DFT results

Calculations on the reaction Si-H* + PH2(tBu) → Si-PH(tBu)* + H2 (PH2(tBu) = (tert-butyl)phosphine) on 2×1-reconstructed Si(100) with both atoms of each dimer terminated by one H apiece (supercell area 1.18 nm², p_gas = 10 Pa) with transition-state theory on rev-vdW-DF2//r2SCAN+rVV10 (remark: this method missed its lab check on sticking probabilities; with estimated vibrations) yield a log10 of the rate constant of the reaction from the adsorbed state in s⁻¹ (250 °C) of -4.5.
Calculations on interstitial Si at the C core of the basal 90° Shockley partial in SiC (space group P63mc) (4H polytype, Burgers vector 1/3⟨1-100⟩, line along ⟨11-20⟩, glide plane (0001), core structure: glide set, with the double-period reconstruction, one defect per 12.3 Å of line) with HSE06 on r2SCAN geometries (remark: not checked against measurements) yield a transition level above the bulk valence band (+3/+2, in the bulk) of 0.87 eV and a transition level above the bulk valence band (+2/0, in the bulk) of 2.17 eV.
With RPBE on rescaled r2SCAN geometries, we obtain for one H atom captured by the Al monovacancy in Al2 Au1 (space group Fm3̄m, cubic) (remark: not checked against measurements) a log10 of the vacancies per host atom needed to trap half of the H (100 °C) of -9.6, a log10 of the vacancies per host atom needed to trap half of the H (400 °C) of -5.3 and a log10 of the vacancies per host atom needed to trap half of the H (800 °C) of -3.3.
Calculations on a silicon dangling bond back-bonded to one silicon and two germanium atoms near the interface of HfO₂/SiO₂ on Si₀.₇₅Ge₀.₂₅(001) biaxially strained to match silicon (0.6 Å into the Si0.75Ge0.25 from interface 4, the lower (001) face of Si0.75Ge0.25 against SiO2, total charge 0, reaction: Si• + HCl → Si-Cl + H) with r2SCAN meta-GGA (remark: one path at one site in one model; the released atom ends up bonded, not free; not checked against measurements) yield an energy of the initial state relative to the neutral dangling bond alone and HCl in the gas of 1.13 eV, an energy of the final state relative to the neutral dangling bond alone and HCl in the gas of 0.69 eV and a reaction energy from separated reactants to separated products of 1.37 eV.
Calculations on the complex formed by C on the O site and Ti on the Hf site in monoclinic HfO₂ (space group P2₁/c, monoclinic) (charge +4, at a 3-fold site of O, C1 symmetry, local vibrational mode: the 2nd highest of 3, mainly a stretch of O-C) with HSE06 at r2SCAN's lattice (remark: its lab check passed, but had no case like this) yield a harmonic wavenumber of 1211 cm-1.
With PBEsol + Boltzmann transport with a constant mean free path, we obtain for Ag1 Li1 (space group I4₁/amd, tetragonal) (at the r2SCAN equilibrium geometry) (remark: the same calculation in r2SCAN missed its lab check; the lattice has imaginary phonons at 295 K in one or more functionals; the mean Hall coefficient's sign depends on the scattering that is assumed) an ordinary weak-field Hall coefficient at 295 K (negative if electron-like) (field along a) of -1.23 ×10⁻¹⁰ m³/C, an ordinary weak-field Hall coefficient at 295 K (negative if electron-like) (field along c) of -1.25 ×10⁻¹⁰ m³/C and an ordinary weak-field Hall coefficient at 295 K (negative if electron-like) (averaged over directions) of -1.24 ×10⁻¹⁰ m³/C.
Calculations on the elementary step CH₂CH* + * → CH₂* + CH* on Pt(111) with harmonic transition-state theory on r2SCAN+rVV10//rev-vdW-DF2 (remark: the same calculation in rev-vdW-DF2 missed its lab check on barriers) yield a log10 of the forward rate constant in s⁻¹ (200 °C) of -2.4, a log10 of the forward rate constant in s⁻¹ (300 °C) of 0.4, a log10 of the forward rate constant in s⁻¹ (400 °C) of 2.4 and a log10 of the backward rate constant in s⁻¹ (300 °C, per site at unit coverages) of -1.7.
Calculations on HCOOH* dissociation to COOH* and H* on the PhEt-covered Ru(0001) surface (1.3 PhEt/nm²) (1.59 nm² cell, PhEt: ethylbenzene) with RPBE//rev-vdW-DF2 (remark: not checked against measurements) yield a reaction energy (each species adsorbed separately) of -0.80 eV.
With HSE06 on r2SCAN geometries, we obtain for a Zn atom (bonded to 4 O; 3.74 Å from the defect) at an O vacancy holding one H (charge -1; as H on metal; the missing O was bonded to 1 Ga and 2 Zn; nearest metals Zn at 1.9 Å, Ga at 2.0 Å, Zn at 2.1 Å, Ga at 2.6 Å and Zn at 2.9 Å) in InGaZnO₄ in the amorphous phase (remark: such values missed their lab check; a learned potential made the glass; metals trap two of the electrons, and in HSE06 such forms are almost never as stable as charge +1; includes a lasting rearrangement of the glass) a quadrupole coupling C_Q of ⁶⁷Zn of 23.2 MHz.
With PBEsol + transition-state theory with r2SCAN vibrations, we obtain for the Ru vacancy on Al-terminated CsCl-type RuAl(111) (ideal cut, lowest-energy termination) (remark: the same calculation in r2SCAN missed its lab check on pure metals' adatoms; this ideal face wouldn't be stable in equilibrium; uses lower magnetic states in which it wasn't relaxed) a log10 of the defect's own diffusion coefficient in cm²/s at 300 °C of -21.6.
With RPBE, we obtain for Ni grain-boundary diffusion in fcc Ag along the Σ5 (210)[001] symmetric tilt boundary (remark: the same calculation in r2SCAN missed its lab check; may depend on the cell's width) an activation energy including any defect formation (along [001]) of 0.77 eV, an activation energy including any defect formation (along [1-20]) of 0.83 eV, an activation energy in the easiest direction minus the bulk's of -0.69 eV and an activation energy in the easiest direction minus the bulk's, plus the segregation energy of -0.95 eV.
Calculations on free-standing 1T-HfS₂ monolayer with an Hf interstitial inside the layer with r2SCAN+rVV10 (remark: a further charge may be stable) yield a most stable charge with Fermi level in mid gap of 2 e.
Calculations on the I2 stacking fault on (0001) in Al1 N1 (space group P6₃mc, hexagonal) (normal strain of −3% across the plane (negative = compressive), σ⊥ held at the resulting value and its work included, one per 48 Å in a periodic cell) with TASK on r2SCAN geometries (remark: not checked against measurements) yield a calculated band gap narrowing of 1.015 eV, a valence band edge relative to the perfect crystal's of 0.117 eV and a conduction band edge relative to the perfect crystal's of -0.898 eV.
With HSE06 on r2SCAN geometries, we obtain for GaN (P63mc) at a doping level of 1.2×10²¹ cm⁻³ (2.78% substitution of N by Ge) (periodic charge-neutral doping, pristine r2SCAN lattice constants, SOC not included) (remark: not checked against measurements) a calculated band gap of the undoped host of 3.199 eV and a calculated change in the band gap on doping (between the host-like band edges) of 0.218 eV.
With r2SCAN+rVV10//rev-vdW-DF2, we obtain for Ta(C₂H₅)(CH₃)₃Cl on Al-terminated Al₃Ta(110) (remark: the same calculation in rev-vdW-DF2 missed its lab check) a formation energy (against Ta(s), CH4(g), HCl(g) and H2(g)) of 2.05 eV.
With LDA on r2SCAN+rVV10 geometries, we obtain for a shorted capacitor of wurtzite Al0.75Sc0.25N (0001) between Ta-ended TaC(111) electrodes (8 cation planes thick, ordered alloy with zigzag chains of the rarer cation, rock-salt TaC strained to fit the film, abrupt single-domain model) (remark: the same calculation in HSE06 missed its lab check) an electron barrier (interface that the polarization points away from) of 1.34 eV, an electron barrier (interface that the polarization points toward) of 0.52 eV, a hole barrier (interface that the polarization points away from) of 2.06 eV and a hole barrier (interface that the polarization points toward) of 2.87 eV.
Calculations on a vacancy of O next to a vacancy of Si in α-quartz SiO2 (space group P3221) (charge 0) with r2SCAN meta-GGA (remark: such values missed their lab check; the pair came apart as it relaxed; the frozen core may make Si's shifts 10 to 20% too large) yield an initial-state Si 2p binding-energy shift from the perfect crystal (one atom 1.6 Å from the defect's centre) of 0.62 eV, an initial-state Si 2p binding-energy shift from the perfect crystal (one atom 2.5 Å from the defect's centre) of 0.66 eV, an initial-state Si 2p binding-energy shift from the perfect crystal (one atom 3.8 Å from the defect's centre) of 0.56 eV, an initial-state Si 2p binding-energy shift from the perfect crystal (one atom 3.9 Å from the defect's centre) of 0.32 eV, an initial-state Si 2p binding-energy shift from the perfect crystal (one atom 4.2 Å from the defect's centre) of 0.56 eV and an initial-state Si 2p binding-energy shift from the perfect crystal (one atom 5.4 Å from the defect's centre) of 0.53 eV.
With r2SCAN+rVV10, we obtain for one K atom on free-standing monolayer h-BN with a divacancy (where it lands) (remark: this method missed its lab check) a distance from the sheet's mid-plane of 2.21 Å.
Calculations on the gas-phase reaction SnF4(SMe2) → SnF4 + Me2S with a collision-limit estimate on ωB97M(2)//PBE0-D3(BJ) (remark: not checked against measurements) yield a log10 of an upper bound on the high-pressure rate constant in s⁻¹ (200 °C) of 7.5, a log10 of an upper bound on the high-pressure rate constant in s⁻¹ (300 °C) of 9.3 and a log10 of an upper bound on the high-pressure rate constant in s⁻¹ (400 °C) of 10.5.
Calculations on an O atom (bonded to 1 In and 3 Zn; 2.49 Å from the defect) at interstitial H (charge +1; as a hydroxyl; nearest metals Zn at 2.5 Å, In at 2.6 Å, In at 2.6 Å, Zn at 2.6 Å and Zn at 2.9 Å) in amorphous indium-zinc oxide (1:1 In:Zn) with LAK on r2SCAN geometries (remark: such values missed their lab check; a learned potential made the glass; includes a lasting rearrangement of the glass) yield a quadrupole coupling C_Q of ¹⁷O of -2.30 MHz.
With HISS + one-dimensional multiphonon theory with HSE06 coupling, we obtain for W on the Hf site in ordered Hf₀.₅Zr₀.₅O₂ (space group Pc, monoclinic) (total magnetization (μB): 1 for q = -3, 0 for q = -4) (remark: the repulsion is overstated; such values missed their lab check badly, and real capture can be far faster) a direct multiphonon capture cross-section at 300 K (electron capture at charge -3) of 2.5e-22 cm².
Calculations on Y–Gd co-doped polar o-phase HfO₂ (Pca2_1) with Y on 3.12% and Gd on 3.12% of cation sites, compensated by vacancies on 1.56% of O sites (0 GPa, one Hf₃₀YGdO₆₃ quasirandom supercell, spatially uniform +P to −P switching, tetragonal pathway) with DFT (PBEsol) (remark: the same calculation in r2SCAN+rVV10 missed its lab check; the tetragonal structure is distorted; real films switch at far lower fields) yield an intrinsic coercive field from the path's steepest slope (forward) of 15.7 MV/cm and an intrinsic coercive field from the path's steepest slope (backward) of 11.8 MV/cm.
Calculations on adsorbed CH₃C(CH)CH₂ on ε-TaN(101̄1) (N termination) with optB88-vdW//rev-vdW-DF2 (remark: the same calculation in rev-vdW-DF2 missed its lab check) yield a formation energy (against CH4(g) and H2(g)) of 1.94 eV.
With DFT-LDA, we obtain for perovskite-structured KNbO₃ ((001) epilayer with -3% biaxial strain, sp. gr. P4mm, pseudocubic a ≤ b) (remark: the same calculation in PBEsol on the r2SCAN+rVV10 structure missed its lab check) an optical permittivity along a of 5.81, an optical permittivity along b of 5.81 and an optical permittivity along c of 4.71.
Calculations on the reaction Mo(CO)6 → Mo(CO)5* + CO* at a full inhibitor layer of methanethiol (bound by MeSH → CH3S* + ½ H2; 8.1 per nm²) on bare W(110) (1.48 nm² cell, gas at 10 Pa) with transition-state theory on r2SCAN+rVV10 (remark: not checked against measurements; a higher saddle may lie on the way; from a constrained structure, not a true saddle; other bonds change too; the inhibitors move aside, over an unknown barrier; the product can fall back, so it assumes a further step that takes 1 s; the top may be a constrained point on the way into the layer; with estimated vibrations) yield a log10 of the net rate per site in s⁻¹, ignoring competing reactions (150 °C) of -34.4, a log10 of the net rate per site in s⁻¹, ignoring competing reactions (250 °C) of -28.6 and a log10 of the net rate per site in s⁻¹, ignoring competing reactions (350 °C) of -26.2.
Calculations on an adlayer of OH on Si-terminated PtSi(011) (axes b < a < c) (surface cell area 1.58 nm²) with rev-vdW-DF2 (remark: not checked against measurements) yield a mean formation energy per adsorbate (0.6 per nm², against H2O(g) and H2(g)) of -1.47 eV and a mean formation energy per adsorbate (5.1 per nm², against H2O(g) and H2(g)) of -1.54 eV.
With ωB97M-V//ωB97X-D3(BJ), we obtain for the gas-phase dissociative ionization e⁻ + SnCl2(PMe3) → SnCl2⁺ + PMe3 + 2 e⁻ (remark: not checked against measurements) a thermochemical threshold energy at 0 K of 11.01 eV.
With PBE0-D3(BJ), we obtain for gaseous [Ta(OH)5]2 a shortest Ta-O distance (centre to ligand) of 1.895 Å, a longest Ta-O distance (centre to ligand) of 2.210 Å, an intrinsic atomic orbital charge on the central Ta of 1.92 e, a Bader charge on the central Ta of 3.10 e and a distance between the two central atoms of 3.443 Å.
With PBE0-D3(BJ), we obtain for the gas-phase reaction AsH2(OSiMe3) → AsH + SiMe3(OH) (remark: not checked against measurements) a reaction enthalpy at 298 K of 132.7 kJ/mol and a reaction entropy at 298 K and 1 bar of 147 J/(mol K).
With transition-state theory on HSE06-D3(BJ)//r2SCAN+rVV10, we obtain for the reaction O-H* + MoOF4 → O-MoF4(OH)* on Cu₂O(100) with 5.6×10¹⁴ cm⁻² bridging OH (copper native oxide model) (supercell area 1.43 nm², p_gas = 10 Pa) (remark: r2SCAN+rVV10 missed its lab check on sticking probabilities; an electron probably moves on adsorption; its electronic state is in doubt; the product can fall back, so it assumes a further step that takes 1 s; with estimated vibrations) a log10 of the net rate per site in s⁻¹, ignoring competing reactions (150 °C) of -3.6, a log10 of the net rate per site in s⁻¹, ignoring competing reactions (250 °C) of -3.0, a log10 of the net rate per site in s⁻¹, ignoring competing reactions (350 °C) of -4.1 and a log10 of the net rate per site in s⁻¹, ignoring competing reactions (450 °C) of -5.3.
Calculations on SiHF₂ on the Mo/Si-terminated (110) surface of tetragonal MoSi₂ with rev-vdW-DF2 yield a shortest bond from adsorbate Si to surface Si of 2.34 Å, a shortest bond from adsorbate Si to surface Mo of 2.51 Å, a shortest bond from adsorbate H to surface Mo of 1.83 Å, a F-Si bond length within the adsorbate of 1.61 Å and a Si-H bond length within the adsorbate of 1.70 Å.
Calculations on gaseous W(NtBu)2 (name: bis(tert-butylimido)tungsten) with B2GP-PLYP-D3(BJ)//ωB97X-D3(BJ) yield an electronic energy of the triplet relative to the singlet of 0.41 eV.